Simulation summary

Calculations on the reaction Ru(C6H6)(chd) → C12H13Ru* + H* (by C-H scission; Ru(C6H6)(chd) = (benzene)(1,3-cyclohexadiene)ruthenium) on pristine Cu(111) (0.88 nm² cell, gas at 10 Pa) with transition-state theory on optB88-vdW//r2SCAN+rVV10 (remark: r2SCAN+rVV10 missed its lab check on sticking probabilities; assumes that the H is carried off) yield a log10 of the site-normalized net reaction rate in s⁻¹ at 150 °C, with competing channels neglected of -1.8, a log10 of the site-normalized net reaction rate in s⁻¹ at 250 °C, with competing channels neglected of -1.6, a log10 of the site-normalized net reaction rate in s⁻¹ at 350 °C, with competing channels neglected of -1.4 and a log10 of the site-normalized net reaction rate in s⁻¹ at 450 °C, with competing channels neglected of -1.2.
Calculations on MoCl5 adsorbed on a full inhibitor layer of butylphosphonic acid (bound by BuPO3H2 → PC4H10O3* + H*; 2.8 per nm²), less one molecule per cell, on wurtzite CoO(0001) with 5.7 bridging OH per nm² (a model of cobalt's native oxide) (1.40 nm² cell) with HSE06-D3(BJ)//r2SCAN+rVV10 (remark: not checked against measurements; includes a rearrangement of the surface; its electronic state is in doubt) yield a ΔE_ads for the molecularly adsorbed state (negative = stable) of -1.82 eV.
With transition-state theory on rev-vdW-DF2//r2SCAN+rVV10, we obtain for bis(acetylacetonato)dicarbonylruthenium adsorbed on a full inhibitor layer of acetic acid (bound by AcOH → C2H3O2* + ½ H2; 7.6 per nm²) on pristine Ru(0001) (1.57 nm² cell, gas at 10 Pa) (remark: not checked against measurements; with estimated vibrations) a log₁₀ of the equilibrium fractional surface coverage of the undissociated molecule at 250 °C, reactions excluded of -11.6.
With transition-state theory on optB88-vdW//r2SCAN+rVV10, we obtain for the reaction [C5H5N]* + Ru(tmm)(CO)3 → [C5H5N]Ru(tmm)(CO)2* + CO (Ru(tmm)(CO)3 = tricarbonyl(trimethylenemethane)ruthenium) at a full inhibitor layer of pyridine (bound by pyridine → C5H4N* + H*; 2.0 per nm²), less one molecule per cell, on amorphous MoO3, OH coverage 4.1 nm⁻² (native MoOx model) (1.46 nm² cell, gas at 10 Pa) (remark: not checked against measurements; a structure isn't fully relaxed; from a constrained structure, not a true saddle; one patch of a glass that a learned potential made; with estimated vibrations) a log k (base 10, k in s⁻¹) for the surface reaction from the adsorbed state at 250 °C of -10.0.
Calculations on the reaction O-[C3H9Si]* + SiH2I2 → O-SiH2I* + [C3H9Si]I at a full inhibitor layer of (dimethylamino)trimethylsilane (bound by SiMe3(NMe2) + H* → SiC3H9* + C2H7N; 2.8 per nm²), less one molecule per cell, on amorphous SiO2 with 4.1 OH per nm² (1.45 nm² cell) with r2SCAN+rVV10 (remark: one patch of a glass that a learned potential made; the slab has a lower form) yield a Bader charge on the reacting O atom in the transition state of -1.67 e and a Bader charge on the reacting I atom in the transition state of -0.50 e.
With optB88-vdW//r2SCAN+rVV10, we obtain for bis(ethylcyclopentadienyl)ruthenium adsorbed on a full inhibitor layer of (dimethylamino)trimethylsilane (bound by SiMe3(NMe2) → SiC3H9* + C2H6N*; 0.8 per nm²) on bare amorphous HfO2 substrate (1.19 nm² cell) (remark: not checked against measurements; one patch of a glass that a learned potential made) a ΔE_ads for the molecularly adsorbed state (negative = stable) of -1.30 eV.
With transition-state theory on rev-vdW-DF2//r2SCAN+rVV10 (no better than guessing on published processes), we obtain for the initial uptake of HfCl4 with no inhibitor on Si(110)–H (1 H per top Si) versus amorphous SiO2 with 4.1 OH per square nanometre (precursor at 10 Pa) (remark: this method missed its lab check on sticking probabilities; first steps on ideal surfaces, not a film's selectivity; one patch of a glass that a learned potential made; the limits are for a further step that takes 1 s or no time; the slab has a lower form; this approach missed its lab check on selectivity) a lower limit of the decadic logarithm of the H-terminated Si(110)/SiO2 uptake rate ratio at 150 °C of -25.7, a lower limit of the decadic logarithm of the H-terminated Si(110)/SiO2 uptake rate ratio at 250 °C of -21.2, a lower limit of the decadic logarithm of the H-terminated Si(110)/SiO2 uptake rate ratio at 350 °C of -17.8, an upper limit of the uptake-rate contrast in decades, H-terminated Si(110) over SiO2, at 150 °C of -16.9, an upper limit of the uptake-rate contrast in decades, H-terminated Si(110) over SiO2, at 250 °C of -14.1 and an upper limit of the uptake-rate contrast in decades, H-terminated Si(110) over SiO2, at 350 °C of -11.8.
Calculations on the reaction MoCl5 → MoCl4* + Cl* at a full inhibitor layer of 3-hexyne (bound by hexyne → C6H10*; 0.6 per nm²) on disordered RuO2 layer on Ru(0001), with 3.8 OH per nm² (a model of ruthenium's native oxide) (1.57 nm² cell) with r2SCAN+rVV10 (remark: not checked against measurements; from a constrained structure, not a true saddle; its electronic state is in doubt; one patch of a glass that a learned potential made) yield an activation energy from the adsorbed state of 0.25 eV.
Calculations on the reaction Ru(tmm)(CO)3 → Ru(tmm)(CO)2* + CO (Ru(tmm)(CO)3 = tricarbonyl(trimethylenemethane)ruthenium) at a full inhibitor layer of 3-hexyne (bound by hexyne + H* → C6H11*; 2.7 per nm²) on amorphous WO3 with 4.1 OH per nm² (a model of tungsten's native oxide) (1.46 nm² cell, gas at 10 Pa) with transition-state theory on r2SCAN+rVV10 (remark: not checked against measurements; from a constrained structure, not a true saddle; one patch of a glass that a learned potential made; with estimated vibrations) yield an activation energy of the reaction from the adsorbed state, from the local Arrhenius slope at 250 °C of 2.16 eV, a log10(A / s⁻¹) for the reaction from the adsorbed state at 250 °C of 13.0, a log k (base 10, k in s⁻¹) for the surface reaction from the adsorbed state at 250 °C of -7.8, a log kb (base 10, backward reaction, s⁻¹) at 250 °C of 10.2 and a decadic logarithm of the reaction probability per incident molecule at 250 °C of -19.8.
With r2SCAN+rVV10, we obtain for the reaction C5H13O2Si* + H2 → C5H14O2Si + H* at a full inhibitor layer of trimethoxy(propyl)silane (bound by Si(nPr)(OMe)3 → SiC5H13O2* + CH3O*; 1.3 per nm²) on bare C54-TiSi2(001) slab (1.57 nm² cell) (remark: this method missed its lab check on layers' densities and losses; the slab has a lower form) a reaction energy to the adsorbed products, relative to the separated reactants of 0.30 eV, a ΔE, separated reactants → separated products of 1.92 eV and an energy of desorption of the volatile product of 1.62 eV.
Calculations on the reaction MoOCl4 → MoOCl3* + Cl* at a full inhibitor layer of butanethiol (bound by BuSH → C4H9S* + ½ H2; 6.1 per nm²) on pristine W(110) (1.48 nm² cell, gas at 10 Pa) with transition-state theory on rev-vdW-DF2//r2SCAN+rVV10 (remark: not checked against measurements; each molecule is taken to wait as the bound ion; from a constrained structure, not a true saddle; the adsorbed precursor is ionized, so this holds only at about one per cell; the inhibitors move aside, over an unknown barrier; the top may be a constrained point on the way into the layer; with estimated vibrations) yield an activation energy of the reaction from the adsorbed state, from the local Arrhenius slope at 400 °C of 2.80 eV, a log k (base 10, k in s⁻¹) for the surface reaction from the adsorbed state at 400 °C of -8.8 and a log10 of the forward rate per site in s⁻¹ at 400 °C, ignoring the reverse reaction of -10.8.
With r2SCAN+rVV10, we obtain for the reaction Si2Cl6 → Si(SiCl3)Cl2* + Cl* at a full inhibitor layer of aniline (bound by aniline → C6H6N* + ½ H2; 4.5 per nm²) on clean TiN(100) (1.78 nm² cell) a r‡(Si–Cl) for the reacting atoms of 2.44 Å and a r‡(Cl–Ti) for the reacting atoms of 3.17 Å.
With optB88-vdW//r2SCAN+rVV10, we obtain for the reaction Ru(EtCp)2 → C14H17Ru* + H* (by C-H scission; Ru(EtCp)2 = bis(ethylcyclopentadienyl)ruthenium) at a full inhibitor layer of butylphosphonic acid (bound by BuPO3H2 → PC4H10O3* + ½ H2; 5.4 per nm²) on pristine Co(0001) (1.47 nm² cell) (remark: not checked against measurements; a structure isn't fully relaxed; a surface atom is drawn up, over an unknown barrier; from a constrained structure, not a true saddle; the inhibitors move aside, over an unknown barrier) a ΔE‡ relative to the separated reactants of 4.97 eV, an activation energy from the adsorbed state of 5.64 eV and a ΔETS, inhibited minus uninhibited surface, each at its best site of 5.42 eV.
With transition-state theory on optB88-vdW//r2SCAN+rVV10, we obtain for the reaction [C2H5O]* + Hf(NMe2)4 → NMe2* + [C2H5O]Hf(NMe2)3 (Hf(NMe2)4 = tetrakis(dimethylamido)hafnium) at a full inhibitor layer of ethanol (bound by EtOH → C2H5O* + ½ H2; 7.8 per nm²), less one molecule per cell, on bare cubic TaN(100), distorted (1.54 nm² cell, gas at 10 Pa) (remark: not checked against measurements; a structure isn't fully relaxed; from a constrained structure, not a true saddle; its electronic state is in doubt; the final products' energy is unknown; the ideal slab's distortion is peculiar to this cell; with estimated vibrations) a log10 of the site-normalized net reaction rate in s⁻¹ at 150 °C, with competing channels neglected of -58.9, a log10 of the site-normalized net reaction rate in s⁻¹ at 250 °C, with competing channels neglected of -49.3 and a log10 of the site-normalized net reaction rate in s⁻¹ at 350 °C, with competing channels neglected of -42.8.
Calculations on MoCl5 adsorbed on a full inhibitor layer of aniline (bound by aniline → aniline*; 0.9 per nm²) on amorphous Al2O3 with 7.2 F per nm² (1.11 nm² cell, gas at 10 Pa) with transition-state theory on r2SCAN+rVV10 (remark: not checked against measurements; one patch of a glass that a learned potential made; the slab has a lower form; with estimated vibrations) yield a log₁₀ of the equilibrium fractional surface coverage of the undissociated molecule at 400 °C, reactions excluded of -7.2.
With ωB97M-V//r2SCAN+rVV10, we obtain for the reaction [C9H21NO3Si]H* + Ru(EtCp)2 → [C9H21NO3Si]Ru(EtCp)* + EtCpH (Ru(EtCp)2 = bis(ethylcyclopentadienyl)ruthenium) at a full inhibitor layer of (3-aminopropyl)triethoxysilane (bound by APTES → SiC9H22NO3* + H*; 1.7 per nm²) on a-Si3N4 with an areal density of 4.3 per nm² for NH2 and 4.3 per nm² for NH (1.16 nm² cell) (remark: not checked against measurements; a spectator ligand has slipped on or left its metal; its edge-sharing tetrahedra may be unusually reactive; one patch of a glass that a learned potential made; the reference layer relaxed to a lower form; the slab has a lower form) a reaction energy to the adsorbed products, relative to the separated reactants of 3.14 eV.
Calculations on the reaction C2H5O* + H2 → EtOH + H* at a full inhibitor layer of ethanol (bound by EtOH + OH* → C2H5O* + H2O; 4.7 per nm²) on a-Ta2O5 with an OH site density of 4.7 sites/nm² (1.27 nm² cell) with rev-vdW-DF2//r2SCAN+rVV10 (remark: r2SCAN+rVV10 missed its lab check on layers' densities and losses; a higher saddle may lie on the way; an unconfirmed saddle; one patch of a glass that a learned potential made; the slab has a lower form) yield an activation energy from the adsorbed state of 1.20 eV and a ΔE‡ relative to the separated reactants of 1.12 eV.
With r2SCAN+rVV10, we obtain for MoCl5 adsorbed on a full inhibitor layer of (dimethylamino)trimethylsilane (bound by SiMe3(NMe2) + H* → SiC3H9* + C2H7N; 3.3 per nm²), less one molecule per cell, on Si0.5Ge0.5(100) with OH on the Si end and H on the Ge end of each dimer, placed on alternate sides of the row (1.22 nm² cell) (remark: not checked against measurements; an electron may have moved between the precursor and the surface; one random arrangement of the alloy) a ΔE_ads for the molecularly adsorbed state (negative = stable) of -1.12 eV.
Calculations on tris(tert-butoxy)(hydroxy)silane adsorbed on a full inhibitor layer of butanethiol (bound by BuSH → C4H9S* + ½ H2; 5.9 per nm²) on pristine Mo(110) (1.54 nm² cell, gas at 10 Pa) with transition-state theory on rev-vdW-DF2//r2SCAN+rVV10 (remark: not checked against measurements; with estimated vibrations) yield a log₁₀ of the equilibrium fractional surface coverage of the undissociated molecule at 250 °C, reactions excluded of -11.2.
Calculations on the reaction [C4H7O]* + Hf(NMe2)4 → NMe2* + [C4H7O]Hf(NMe2)3* (Hf(NMe2)4 = tetrakis(dimethylamido)hafnium) at a full inhibitor layer of butanal (bound by butanal → C4H7O* + ½ H2; 5.4 per nm²) on pristine Pt(111) (1.67 nm² cell, gas at 10 Pa) with transition-state theory on r2SCAN+rVV10 (remark: not checked against measurements; a structure isn't fully relaxed; from a constrained structure, not a true saddle; the final products' energy is unknown; the reference layer relaxed to a lower form; with estimated vibrations) yield a log10 of the site-normalized net reaction rate in s⁻¹ at 150 °C, with competing channels neglected of -33.9, a log10 of the site-normalized net reaction rate in s⁻¹ at 250 °C, with competing channels neglected of -28.6 and a log10 of the site-normalized net reaction rate in s⁻¹ at 350 °C, with competing channels neglected of -24.9.